Simulation summary

Task: estimate the rev-vdW-DF2 result for an ordered monolayer of the amine C4H11N (R-NH2 → RNH2*, R = butyl) on clean Ag(111) (grafting density 5.56 molecules/nm², 2 per simulation cell) (remark: this kind of calculation missed its lab check; such tilts were far too large; not every molecule is bonded to the surface).
Answer: avg. tail tilt vs. surface normal 15 deg